{"formula": "elementary step SiCl3F* + * → SiCl2F* + Cl* on NiSi2(111) with Si termination", "xc": "rev-vdW-DF2", "transition-state Si–Cl bond length for the bond being broken [angstrom]": 2.25, "ν‡ (magnitude of the imaginary frequency, fixed slab) [cm^-1]": 74, "net adsorbate charge at the transition state from Bader analysis [e]": -0.44, "zero-point energy contribution to the forward activation barrier [eV]": -0.03}
{"formula": "Al at the Σ11 (113)[1-10] symmetric tilt grain boundary in fcc Ir", "case": "substitutional solute on the Ir site, 1.17 atoms nm⁻²", "xc": "LAK + Landauer transport", "remark": "the same calculation in r2SCAN missed its lab check on pure metals' clean boundaries; may not be converged", "solute-induced increase in specific grain boundary resistance [fΩ m²]": 0.076, "resistance-area product [fΩ m²]": 0.375, "mean probability of electron backscattering at the interface [%]": 42.9, "area-normalised Landauer conductance, G/A [×10¹⁵ S/m²]": 1.144}
{"formula": "3C-SiC", "sg": "#216", "case": "Gd_C, growth conditions chosen to minimise the dopant's formation energy, chemical potentials of -1.19 eV (Gd) and 0 eV (C) referenced to the elements", "xc": "r²SCAN with HSE06 band edges", "remark": "not converged with the cell's size; the defect may not keep this charge in a larger cell; an unsure finite-size correction; the guest's 4f shell is frozen; not checked against measurements", "charge-state +5 formation energy (EF at the VB maximum) [eV]": 7.58}
{"formula": "perovskite SrTiO3", "case": "(111) film clamped to the lattice of BaSnO3, space group Cc, pseudocubic axes a ≤ b ≤ c, single domain at 0 K and fixed strain", "xc": "PBEsol", "remark": "the same calculation in r2SCAN+rVV10 missed its lab check; the cell is polar, so this may be a frozen ferroelectric's response; omits the quantum motion that keeps real SrTiO3 non-polar", "directionally averaged static relative permittivity εr": 42.3, "out-of-plane static dielectric constant": 32.9, "static dielectric constant ε0 in the a direction": 34.0, "static κ along the b axis": 46.3, "zero-frequency relative permittivity for E ∥ c": 46.5}
{"formula": "gaseous CrCl4", "case": "name: chromium tetrachloride", "xc": "B2GP-PLYP-D3(BJ)//ωB97X-D3(BJ)", "remark": "not checked against measurements", "VEA [eV]": 2.96, "electron affinity E(optimized neutral) − E(optimized anion) [eV]": 3.69}
{"formula": "unsupported 4-cation-layer Hf0.5Zr0.5O2 (110) slab cleaved from the centrosymmetric orthorhombic Pbcn phase", "case": "bare slab with cations ordered in alternating Hf and Zr planes, Miller indices for a 5.0 × 5.7 × 5.2 Å cell", "xc": "r²SCAN+rVV10", "remark": "not checked against measurements", "effective coordination number in cation layer 1 from the surface, averaged over both faces": 5.3, "effective coordination number in cation layer 2 from the surface, averaged over both faces": 5.9}
{"formula": "gas-phase dissociation MoCpBr2 → MoBr2 + Cp", "xc": "PBE0-D3(BJ)//ωB97X-D3(BJ)", "remark": "not checked against measurements", "bond strength (BDE, 0 K) [eV]": 3.80}
{"formula": "InGaZnO4 (amorphous)", "case": "O atom (bonded to 2 In and 2 Zn; 3.22 Å from the defect) at an O vacancy holding one H (charge -1; as H on metal; the missing O was bonded to 3 In and 1 Ga; nearest metals In at 1.6 Å, In at 1.8 Å, In at 2.2 Å, Zn at 3.5 Å and Ga at 3.6 Å)", "xc": "r²SCAN", "remark": "such values missed their lab check; a learned potential made the glass; metals trap two of the electrons, and in HSE06 such forms are almost never as stable as charge +1", "¹⁷O QCC (C_Q) [MHz]": -2.38, "quadrupolar asymmetry": 0.66}
{"formula": "bare Ru(0001)", "case": "reaction [C6H17N2Si]* + Ru(tmm)(CO)3 → [C6H17N2Si]Ru(tmm)(CO)2* + CO (Ru(tmm)(CO)3 = tricarbonyl(trimethylenemethane)ruthenium) at a full inhibitor layer of bis(dimethylamino)dimethylsilane (bound by SiMe2(NMe2)2 → SiC6H17N2* + ½ H2; 1.9 per nm²), 1.57 nm² cell", "xc": "r²SCAN+rVV10", "remark": "not checked against measurements", "final-state energy with products adsorbed, relative to reactants at infinite separation [eV]": 0.84, "ΔE_rxn (separated reactants → separated products) [eV]": 0.87}
{"formula": "gaseous BH3", "case": "10 Pa diluted in 100 Pa N2", "xc": "unimolecular rate theory on CCSD(T)//PBE0-D3(BJ)", "remark": "the same calculation in ωB97M-V missed its lab check on main-group rates; the vapour is mostly oligomers, which may decompose faster; faster routes may be missing", "log10 of the total one-step unimolecular decomposition rate by way of monomers in s⁻¹ (100 °C)": -43.2, "log10 of the total one-step unimolecular decomposition rate by way of monomers in s⁻¹ (200 °C)": -30.6, "log10 of the total one-step unimolecular decomposition rate by way of monomers in s⁻¹ (300 °C)": -22.4, "log10 of the total one-step unimolecular decomposition rate by way of monomers in s⁻¹ (400 °C)": -16.6}
{"formula": "amorphous In-Ga-O with In:Ga = 3:1", "case": "Ga atom (bonded to 4 O at 1.78 to 1.88 Å), non-defective cell, melt-quench realization 4", "xc": "HSE06 on r²SCAN geometries", "remark": "such values missed their lab check; a learned potential made the glass", "C_Q(⁷¹Ga) [MHz]": 28.9}
{"formula": "SiO2(101) (α-cristobalite, single SiOH: 4.9 nm⁻²)", "case": "O atom (in C2H8GaHfO3; bonded to Ga and Hf; accepting an H bond from O) of the adsorbed product of the step Hf-O-H* + GaMe3 → Hf-O-GaMe2* + CH4 (earlier: HfCl4 binds at O-H and loses Cl as HCl, then H2O replaces the grafted group's Cl with OH, releasing HCl (three times)), surface concentration Γ = 0.61 nm⁻²", "xc": "HSE06 ΔSCF on r²SCAN+rVV10 geometries", "remark": "its lab check passed, but had no case like this; the product may have lower forms", "oxygen 1s ionisation energy referred to the adsorbate-free surface's vacuum level after calibration against a single measured line [eV]": 535.72, "ΔEB(O 1s) relative to the substrate line [eV]": -2.23}
{"formula": "AlN", "sg": "#186", "case": "ordered alloy formed by replacing 1 out of every 8 N atoms with As, B4 parent lattice, cell formula Al8N7As, cell symmetry P3m1, total charge 0, tensile axis [0001], uniaxial stress conditions", "xc": "RPBE", "Cauchy stress at 10.6% tensile strain [GPa]": 23.0, "Cauchy stress at 10.9% tensile strain [GPa]": 22.9}
{"formula": "clean Cu(111)", "case": "ordered monolayer of the amine C6H7N (R-NH2 → RNH2*, R = phenyl), areal density 4.55 nm⁻², 2-molecule supercell", "xc": "r²SCAN+rVV10 on rev-vdW-DF2 geometries", "remark": "this kind of calculation missed its lab check; such changes were mostly too negative; not every molecule is bonded to the surface", "work function difference (coated minus uncoated) [eV]": -1.47}
{"formula": "intralayer Se interstitial in free-standing monolayer 2H-MoSe2", "xc": "r²SCAN+rVV10", "remark": "the same atoms are lower as another defect; such values missed their lab check", "E(2+/+) - E_VBM [eV]": -0.28, "E_CBM - E(2+/+) [eV]": 1.85, "ε(+2/+1) − E_vac [eV]": -5.86, "E(+/0) - E_VBM [eV]": 0.54, "donor ionization energy (+/0) [eV]": 1.04, "ε(+1/0) − E_vac [eV]": -5.04}
{"formula": "hydroxylated m-ZrO2(-111) with 4.5 × 10¹⁴ bridging OH/cm²", "case": "reaction O-H* + Ru(EtCp)2 → O-Ru(EtCp)* + EtCpH (Ru(EtCp)2 = bis(ethylcyclopentadienyl)ruthenium) at a full inhibitor layer of ethanol (bound by EtOH + OH* → C2H5O* + H2O; 4.5 per nm²), less one molecule per cell,, 1.33 nm² supercell, gas pressure 10 Pa", "xc": "transition-state theory on rev-vdW-DF2//r²SCAN+rVV10", "remark": "not checked against measurements; with estimated vibrations", "log10 of the net turnover frequency in s⁻¹ at 150 °C, neglecting competing reactions": -21.6, "log10 of the net turnover frequency in s⁻¹ at 250 °C, neglecting competing reactions": -17.8, "log10 of the net turnover frequency in s⁻¹ at 350 °C, neglecting competing reactions": -15.2}